trigonal Br2Ca6HN3 (P-3m1)
functional: r2SCAN
r²SCAN bandgap excluding SOC: 2.67 eV

triclinic C10H10N4O8U (P-1)
functional: r2SCAN
r²SCAN bandgap excluding SOC: 2.33 eV

Rb3TlAc2O6 (C2/m)
functional: r2SCAN
r²SCAN bandgap excluding SOC: 1.85 eV

orthorhombic CsCuSe2Zn (Cmme)
functional: r2SCAN
r²SCAN bandgap excluding SOC: 2.27 eV

C8H2I3NO4Pb (P31)
functional: r2SCAN
r²SCAN bandgap excluding SOC: 2.51 eV

hexagonal HgP2 (P63/mmc)
functional: r2SCAN
r²SCAN bandgap excluding SOC: 0.40 eV

hexagonal As2Ba3BiNa3 (P-62m)
functional: r2SCAN
r²SCAN bandgap excluding SOC: 1.20 eV

rhombohedral Ba8Br4N3P (R-3m)
functional: r2SCAN
r²SCAN bandgap excluding SOC: 1.23 eV

monoclinic Ag2CdSe3SiTe (Cm)
functional: r2SCAN
r²SCAN bandgap excluding SOC: 0.70 eV

triclinic C12H7BrN2O2S (P-1)
functional: r2SCAN
r²SCAN bandgap excluding SOC: 2.51 eV

tetragonal Cl2I2K2Sr (I4/mmm)
functional: r2SCAN
r²SCAN bandgap excluding SOC: 4.41 eV

monoclinic Ca2K3PaS6 (C2/m)
functional: r2SCAN
r²SCAN bandgap excluding SOC: 2.47 eV